[the study of adsorption in HSE06+D4 (starting from r2SCAN+rVV10's structures)] pyrite-type magnesium ditelluride (100) surface: HSE06-D4 adsorption energy of CO = -0.52 eV
[the study of adsorption in HSE06+D4 (starting from r2SCAN+rVV10's structures)] Ge₃Se₄ (011̄) surface (#2), slab: large: HSE06-D4 adsorption energy of CO = -0.26 eV
[the study of adsorption in HSE06+D4 (starting from r2SCAN's structures)] Ba₅Rh₁₄B₁₀ (barium rhodium boride) (#69), (115)-oriented surface: HSE06-D4 adsorption energy of CO = -2.50 eV
[the study of adsorption in HSE06+D4 (starting from r2SCAN's structures)] SrCrHO2 (P4/mmm), (112) surface: HSE06-D4 adsorption energy of CO = -0.09 eV
[the study of adsorption in HSE06+D4 (starting from r2SCAN's structures)] Ag2CdSiTe4 (I-42m), (001) surface: HSE06-D4 adsorption energy of CO = -0.21 eV
[the study of adsorption in HSE06+D4 (starting from r2SCAN+rVV10's structures)] Ag₂HgGeSe₄ (110) surface (#121), slab: large: HSE06-D4 adsorption energy of CO = -0.53 eV
[the study of adsorption in HSE06+D4 (starting from r2SCAN+rVV10's structures)] UCl₄F (110) surface (#87): HSE06-D4 adsorption energy of CO = -0.13 eV
[the study of adsorption in HSE06+D4 (starting from r2SCAN's structures)] zinc-blende ZnSe (100) surface, slab: large: HSE06-D4 adsorption energy of CO = -0.25 eV
[the study of adsorption in HSE06+D4 (starting from r2SCAN's structures)] Cu2GaAlTe4 (I-4), (100) surface: HSE06-D4 adsorption energy of CO = -1.06 eV
[the study of adsorption in HSE06+D4 (starting from r2SCAN+rVV10's structures)] Rb₂TcI₄Br₂ (101) surface (#139): HSE06-D4 adsorption energy of CO = -0.21 eV
[the study of adsorption in HSE06+D4 (starting from r2SCAN's structures)] Gd₃FeO₆ (gadolinium iron oxide) (#36), (110)-oriented surface: HSE06-D4 adsorption energy of CO = -0.33 eV
[the study of adsorption in HSE06+D4 (starting from r2SCAN's structures)] B20 PtGa (100) surface: HSE06-D4 adsorption energy of CO = -1.49 eV
[the study of adsorption in HSE06+D4 (starting from r2SCAN's structures)] BaLa₂ZnO₅ (barium lanthanum zinc oxide) (#140), (112)-oriented surface: HSE06-D4 adsorption energy of CO = -1.10 eV
[the study of adsorption in HSE06+D4 (starting from r2SCAN+rVV10's structures)] Na₃GeTe₃ (010) surface (#14): HSE06-D4 adsorption energy of CO = -0.33 eV
[the study of adsorption in HSE06+D4 (starting from r2SCAN+rVV10's structures)] Cu₂MgSnTe₄ (copper magnesium tin telluride) (#121), (001)-oriented surface: HSE06-D4 adsorption energy of CO = -0.51 eV
[the study of adsorption in HSE06+D4 (starting from r2SCAN+rVV10's structures)] Rb₃Au₃Sb₂ (rubidium gold antimonide) (#166), (0001)-oriented surface: HSE06-D4 adsorption energy of CO = -0.29 eV